Calculated properties

DFT-r2SCAN gives InHf3N2 (P6_3/mmc, No. 194) a surface energy γ of the lowest-energy face in its most stable termination at the nitrogen-rich limit of 1.69 J/m².
DFT-r2SCAN gives Y3Zr2N4 (C2/m, No. 12) a surface energy γ of the lowest-energy face in its most stable termination at the nitrogen-rich limit of 1.26 J/m².
DFT-r2SCAN gives CaTi2N3 (Immm, No. 71) a surface energy γ of the lowest-energy face in its most stable termination at the nitrogen-rich limit of 1.20 J/m² and a N-rich-limit work function ϕ of the energetically favoured termination of the easiest-to-form face of 1.96 eV.
DFT-r2SCAN gives ZnZr6N4 (Cmcm, No. 63) a surface energy γ of the lowest-energy face in its most stable termination at the nitrogen-rich limit of 1.65 J/m² and a N-rich-limit work function ϕ of the energetically favoured termination of the easiest-to-form face of 3.19 eV.
DFT-r2SCAN gives Sc2ZrN (Immm, No. 71) a surface energy γ of the lowest-energy face in its most stable termination at the nitrogen-rich limit of 1.39 J/m² and a N-rich-limit work function ϕ of the energetically favoured termination of the easiest-to-form face of 3.27 eV.
DFT-r2SCAN gives YHf3N4 (Cmmm, No. 65) (rich: N) a surface energy γ of the lowest-energy face in its most stable termination at the nitrogen-rich limit of 1.29 J/m² and a N-rich-limit work function ϕ of the energetically favoured termination of the easiest-to-form face of 1.85 eV.
DFT-r2SCAN gives Hf2N (Pnnm, No. 58) a surface energy γ of the lowest-energy face in its most stable termination at the nitrogen-rich limit of 2.00 J/m² and a N-rich-limit work function ϕ of the energetically favoured termination of the easiest-to-form face of 4.11 eV.
DFT-r2SCAN predicts that Zr3N2 (R-3c, No. 167) has a surface energy γ of the lowest-energy face in its most stable termination at the nitrogen-rich limit of 1.93 J/m².
DFT-r2SCAN predicts that TiTa2N4 (Cmcm, No. 63) has a surface energy γ of the lowest-energy face in its most stable termination at the nitrogen-rich limit of 1.28 J/m² and a N-rich-limit work function ϕ of the energetically favoured termination of the easiest-to-form face of 4.13 eV.
DFT-r2SCAN predicts that La3V2N6 (I4/mmm, No. 139) has a surface energy γ of the lowest-energy face in its most stable termination at the nitrogen-rich limit of 0.79 J/m² and a N-rich-limit work function ϕ of the energetically favoured termination of the easiest-to-form face of 1.84 eV.
DFT-r2SCAN predicts that Sc3Ti2N4 (C2/m, No. 12) has a surface energy γ of the lowest-energy face in its most stable termination at the nitrogen-rich limit of 1.47 J/m² and a N-rich-limit work function ϕ of the energetically favoured termination of the easiest-to-form face of 2.86 eV.
DFT-r2SCAN predicts that ZnTi5N6 (C2/m) has a surface energy γ of the lowest-energy face in its most stable termination at the nitrogen-rich limit of 1.32 J/m².
DFT-r2SCAN gives Ti3GeN (Cmcm, No. 63) a surface energy γ of the lowest-energy face in its most stable termination at the nitrogen-rich limit of 1.71 J/m² and a N-rich-limit work function ϕ of the energetically favoured termination of the easiest-to-form face of 4.03 eV.
DFT-r2SCAN predicts that Hf4BN3 (Cmcm) (rich: N) has a surface energy γ of the lowest-energy face in its most stable termination at the nitrogen-rich limit of 1.44 J/m² and a N-rich-limit work function ϕ of the energetically favoured termination of the easiest-to-form face of 1.81 eV.
DFT-r2SCAN gives Sc5Ti3N8 (R-3m, No. 166) a surface energy γ of the lowest-energy face in its most stable termination at the nitrogen-rich limit of 1.33 J/m² and a N-rich-limit work function ϕ of the energetically favoured termination of the easiest-to-form face of 2.23 eV.
DFT-r2SCAN predicts that LaHfN2 (R-3m, No. 166) has a surface energy γ of the lowest-energy face in its most stable termination at the nitrogen-rich limit of 1.10 J/m² and a N-rich-limit work function ϕ of the energetically favoured termination of the easiest-to-form face of 1.71 eV.
DFT-r2SCAN predicts that Hf3Zr2N4 (C2/m, No. 12) has a surface energy γ of the lowest-energy face in its most stable termination at the nitrogen-rich limit of 1.63 J/m².
DFT-r2SCAN gives InHf4N3 (P6_3/mmc, No. 194) a surface energy γ of the lowest-energy face in its most stable termination at the nitrogen-rich limit of 1.11 J/m² and a N-rich-limit work function ϕ of the energetically favoured termination of the easiest-to-form face of 4.01 eV.
DFT-r2SCAN predicts that YZr2N3 (P-3m1, No. 164) (rich: N) has a surface energy γ of the lowest-energy face in its most stable termination at the nitrogen-rich limit of 1.45 J/m² and a N-rich-limit work function ϕ of the energetically favoured termination of the easiest-to-form face of 1.81 eV.
DFT-r2SCAN gives Sc2HfN (Immm) a surface energy γ of the lowest-energy face in its most stable termination at the nitrogen-rich limit of 1.36 J/m² and a N-rich-limit work function ϕ of the energetically favoured termination of the easiest-to-form face of 3.28 eV.
DFT-r2SCAN gives Th2CN (R-3m, No. 166) a surface energy γ of the lowest-energy face in its most stable termination at the nitrogen-rich limit of 0.99 J/m² and a N-rich-limit work function ϕ of the energetically favoured termination of the easiest-to-form face of 1.77 eV.
DFT-r2SCAN gives Zr4N3 (C2/m) a surface energy γ of the lowest-energy face in its most stable termination at the nitrogen-rich limit of 1.62 J/m² and a N-rich-limit work function ϕ of the energetically favoured termination of the easiest-to-form face of 2.79 eV.
DFT-r2SCAN gives Sc5Hf3N8 (R-3m, No. 166) (rich: N) a surface energy γ of the lowest-energy face in its most stable termination at the nitrogen-rich limit of 1.53 J/m² and a N-rich-limit work function ϕ of the energetically favoured termination of the easiest-to-form face of 1.94 eV.
DFT-r2SCAN gives epsilon-TaN (P-62m, No. 189) a surface energy γ of the lowest-energy face in its most stable termination at the nitrogen-rich limit of 2.29 J/m² and a N-rich-limit work function ϕ of the energetically favoured termination of the easiest-to-form face of 4.76 eV.